Calculated properties

1. MgVO3 (Cmcm, orthorhombic): GGA-PBEsol G_Hill 34.61 GPa, Young's modulus (Voigt–Reuss–Hill average) 94.41 GPa, max. atomic spin moment ms 0.754 Bohr magnetons, Voigt-Reuss-Hill Poisson ratio ν_VRH 0.364
2. Cs5CuBi2 (R-3m), (10-10) surface, 5.6 Å film: HSEsol (remark: doubtful: the k-mesh, or the interpolation on it, may be too coarse) electron affinity χ 1.44 eV
3. NaHClBr(010) surface (Cm, monoclinic), 4.4 Å film: HSE06 electron affinity χ 2.00 eV
4. Fe2Pd6Cu (Fmmm, orthorhombic): GGA-PBEsol DOS near EF (about ±0.2 eV) 0.833 states/eV per atom, spin polarization near the Fermi level -63.23 %, G_Hill 61.94 GPa, Young's modulus (Voigt–Reuss–Hill average) 167.4 GPa, max. atomic spin moment ms 3.214 Bohr magnetons, Voigt-Reuss-Hill Poisson ratio ν_VRH 0.352
5. Hf2TiGeO8 (P2), neutral Ti interstitial, 36-atom cell: vdW-DF-C09 total spin moment per cell 2 Bohr magnetons, max. atomic spin moment ms 0.854 Bohr magnetons
6. ordered HfS0.25Se1.5Te0.25 (P3m1, trigonal), substitutional As impurity at the Se site (As_Se) (site 6 of 6), 1 in 24: rVV10 DOS near EF (about ±0.4 eV) 0.178 states/eV per atom
7. Pt4S3Se5, sheet: vdW-DF2 (remark: doubtful) electron affinity χ 4.54 eV
8. SnSi (Cm): AM05 calculated E_gap 0.00 eV
9. ordered Na0.5Li0.5BaH3 (P4/mmm, tetragonal), neutral Ba antisite on the Li site (Ba_Li), 40-atom cell: r²SCAN mean outward NN displacement Δr around the defect 0.233 angstrom, greatest distance moved by any host atom 1.265 angstrom
10. La3Au2Si4(010) surface (C2/m, monoclinic), 8.5 Å film: BEEF-vdW WF 3.66 eV
11. Bi2O2Se(100) surface (C2/c, monoclinic), 4.1 Å film: BEEF-vdW (remark: doubtful: it includes the strain energy of another functional's geometry) γ_surf 0.23 J m-2
12. PdAl4Si(110) surface (I41/amd, tetragonal), 8.4 Å film: HSE06 (remark: doubtful: it includes the strain energy of another functional's geometry) γ_surf 1.14 J m-2
13. CaPt2GeSi(100) surface (P4/nmm, tetragonal), 6.4 Å film: r²SCAN WF 4.13 eV
14. γ-CuMoO4, substitutional In impurity at the Cu site (In_Cu) (site 2 of 3), 1 in 6: r²SCAN lattice parameter a 6.410 angstrom, unit cell dimension b 7.939 angstrom, lattice parameter c 9.719 angstrom, average bond length at the dopant site (5 nearest neighbors) 2.090 angstrom, change in average atomic volume 1.738 %
15. cubic Lu2Ge2O7: HSE06 lowest photon energy hν with α ≥ 10 μm⁻¹ 6.540 eV, reflectivity at 589 nm 10.59 %, refractive index n (λ = 589 nm) 1.965, Im(ñ) at 589 nm 0.000, refractive index n (λ = 193 nm) 2.385, Im(ñ) at 193 nm 0.124
16. Ni2Zr2Ge3(010) surface (Cmcm, orthorhombic), 8.5 Å film: N12 WF 3.91 eV
17. V2CuNi5 (Cmmm): SevenNet-l3i5 (machine-learned potential) K0 203 GPa
18. Rh4InSn6(001) surface (I-42m, tetragonal), 4.8 Å film: r²SCAN+SOC calculated E_gap 0.00 eV
19. RhAu4 (I4/m, tetragonal): GGA-PBEsol lowest zone-centre optic mode frequency (negative when imaginary) 84.77 1/cm
20. Sr2CdO3(10-10) surface (P-3m1, trigonal), 15.4 Å film: MACE-MPA-0 (machine-learned potential) (remark: doubtful: the cells may differ in a second way, such as a distortion that only some of them made, so their differences needn't come from the stated change) γ_surf 1.17 J m-2
21. HfB (Cmcm, orthorhombic): r²SCAN+SOC (remark: doubtful: it includes the strain energy of another functional's geometry) formation energy from the elements -0.78 eV per atom; vs lab value: HfB (phase not stated): formation enthalpy -47 kcal/mol (298 K)
22. Sc3Ni4Ge4 (Immm, orthorhombic), neutral vacancy on the Sc sublattice (V_Sc) (6-fold site), 33-atom cell, from the pure elements: PET-OMat-S (machine-learned potential) formation enthalpy 3.01 eV
23. Mg2Hg4S2TeSe3 (P1): PET-OMat-S+D3(BJ) (machine-learned potential) transverse elastic wave velocity in the polycrystal 1.461 km/s, ΘD (elastic) 161.8 K
24. Zr2NiAsP (P63/mmc, hexagonal): PET-OMat-S (machine-learned potential) K0 146 GPa
25. PdAl3 (Pnma, orthorhombic), neutral vacancy on the Al sublattice (V_Al) (site 1 of 2), 32-atom cell: SCAN+rVV10 DOS near EF (about ±0.4 eV) 0.290 states/eV per atom
26. SrPb4Se4S (Immm): GGA-PBEsol average volume per atom 28.1 Å3/atom
27. Sn2Se3(010) surface (Pnma, orthorhombic), 6.0 Å film: LDA (remark: doubtful: it includes the strain energy of another functional's geometry) γ_surf 0.52 J m-2
28. Pt2AuGa2(100) surface (P4/mbm, tetragonal), 14.8 Å film: r²SCAN DOS near EF (about ±0.2 eV) 0.246 states/eV per atom
29. K3InBr4(100) surface (I4/mmm, tetragonal), 6.5 Å film: r²SCAN+D3(BJ)-ATM γ_surf 0.16 J m-2
30. YNbN2O (Pmc21, orthorhombic): HSE06 calculated min. direct gap 3.344 eV
31. BaAg2Al2 (I4/mmm, tetragonal): GGA-PBEsol DOS near EF (about ±0.2 eV) 0.609 states/eV per atom
32. NbPd4 (I4/m, tetragonal): GGA-PBEsol lowest zone-centre optic mode frequency (negative when imaginary) 137.5 1/cm